Calculations on Si₂N₂O (space group Cmc2₁) (sinoite structure, axes c < b < a, in shear on (001) along [110], other stresses relaxed) with DFT-PBEsol yield a true shear stress at a shear strain of 1.4% of 0.96 GPa, a true shear stress at a shear strain of 3.5% of 2.38 GPa, a true shear stress at a shear strain of 7% of 4.74 GPa, a true shear stress at a shear strain of 10.5% of 7.07 GPa, a true shear stress at a shear strain of 14% of 9.34 GPa and a true shear stress at a shear strain of 17.5% of 11.5 GPa.